Calculated properties

| Crystal | Symmetry | Method | Remark | Energy of mixing from Zr6ZnSb2 and Zr6ZnBi2 in the P-62m structure [meV/atom] |
|---|---|---|---|---|
| Zr6ZnBiSb | P-6 | OFR2 | doubtful: it includes the strain energy of another functional's geometry | -0.073 |